Cd₂Mg₂STe₃ [P3m1]
functional: AM05
energy of formation: -0.64 eV/atom